Calculations on Sr4Zn2Sn3N8 in P-3m1 with r²SCAN+rVV10 yield a heat of formation of -0.50 eV per atom. Calculations on BaFe2(AsO4)2 in P1, no. 1 with r²SCAN+U yield a heat of formation of -1.92 eV per atom. Calculations on Co3IrO6 in R3, no. 146 with r²SCAN+U yield a maximum on-site magnetic moment of 2.45 Bohr magnetons, a saturation magnetization of 0.47 T, an absolute value of the spin polarization at EF of 100 % and an energy gain of the FM state over the most stable alternative spin configuration of 6 meV per magnetic atom. Calculations on SrCu2O3 in Cmmm, no. 65 (double counting: following, kelvin: 600) with PBEsol+DMFT at 600 K, paramagnetic yield a largest dynamically screened local magnetic moment along a single axis in the paramagnetic phase (DMFT) of 0.8 Bohr magnetons and a largest DMFT instantaneous on-site magnetic moment (z component) of 0.92 Bohr magnetons. Calculations on KZnAs in P63/mmc, no. 194 with hybrid DFT (HSE06) yield a computed lowest direct bandgap of 1.24 eV. Calculations on KSbO2 in C2/c, no. 15 with DFT (PBE) yield a heat of formation of -1.50 eV per atom. With an optimally tuned hybrid (PBE-based), we obtain for gypsum (CaSO4·2H2O) an excess of the minimum direct energy gap over Eg as predicted by the optimally tuned hybrid of 0.01 eV, a SR exact-exchange weight from optimal tuning of 36.7 % and a Wannier function spread (tuning orbital) of 1.67 Å². With DFT (r2SCAN), we obtain for the (221) surface of L12 TiIr3 an E_surf of 2.98 J/m2.